r2SCAN+rVV10 run on ZnGa2GeN4 (Pmn21) finished: theoretical density = 6.14 g/cm3, formation energy ΔEcp relative to the most competing phases = -2 meV per atom, cohesive energy (E_coh) = 4.43 eV atom⁻¹
DFT-r2SCAN run on HfMoRe2 (Fm-3m) finished: theoretical density = 16.64 g/cm3, formation energy ΔEcp relative to the most competing phases = 108 meV per atom, cohesive energy (E_coh) = 6.94 eV atom⁻¹, total DOS at the Fermi energy = 0.27 per eV per atom
r2SCAN+rVV10 run on thortveitite-type Ca2As2O7 finished: theoretical density = 3.63 g/cm3, formation energy ΔEcp relative to the most competing phases = 20 meV per atom, cohesive energy (E_coh) = 5.08 eV atom⁻¹
DFT-r2SCAN run on Co3Sn4 (C2/m) finished: theoretical density = 8.62 g/cm3, formation energy ΔEcp relative to the most competing phases = 70 meV per atom, cohesive energy (E_coh) = 3.82 eV atom⁻¹, total DOS at the Fermi energy = 0.49 per eV per atom
DFT-r2SCAN run on Ti4CNS2 (P-3m1) finished: theoretical density = 4.75 g/cm3, formation energy ΔEcp relative to the most competing phases = 17 meV per atom, cohesive energy (E_coh) = 6.23 eV atom⁻¹, total DOS at the Fermi energy = 0.42 per eV per atom
r2SCAN+rVV10 run on BaSrSm4O8 (Pmc21) finished: theoretical density = 7.15 g/cm3, formation energy ΔEcp relative to the most competing phases = 4 meV per atom
DFT-r2SCAN run on Ti2GeN (P63/mmc) finished: theoretical density = 5.94 g/cm3, formation energy ΔEcp relative to the most competing phases = 23 meV per atom, cohesive energy (E_coh) = 5.80 eV atom⁻¹, total DOS at the Fermi energy = 0.50 per eV per atom
DFT-r2SCAN run on LaEr2Si4 (Immm) finished: theoretical density = 6.59 g/cm3, formation energy ΔEcp relative to the most competing phases = -9 meV per atom, total DOS at the Fermi energy = 0.35 per eV per atom
DFT-r2SCAN run on Y3AlO (Pm-3m) finished: theoretical density = 4.89 g/cm3, formation energy ΔEcp relative to the most competing phases = 12 meV per atom, cohesive energy (E_coh) = 5.24 eV atom⁻¹, total DOS at the Fermi energy = 0.57 per eV per atom
r2SCAN+rVV10 run on NaY2Te3 (Immm) finished: theoretical density = 5.44 g/cm3, formation energy ΔEcp relative to the most competing phases = 14 meV per atom, cohesive energy (E_coh) = 4.45 eV atom⁻¹, total DOS at the Fermi energy = 0.35 per eV per atom
DFT-r2SCAN run on Ba3Ir(CN)3 (P63/m) finished: theoretical density = 5.26 g/cm3, formation energy ΔEcp relative to the most competing phases = -127 meV per atom, cohesive energy (E_coh) = 5.83 eV atom⁻¹
DFT-r2SCAN run on Ca4Au (C2/m) finished: theoretical density = 3.39 g/cm3, formation energy ΔEcp relative to the most competing phases = 10 meV per atom, cohesive energy (E_coh) = 2.74 eV atom⁻¹, total DOS at the Fermi energy = 0.98 per eV per atom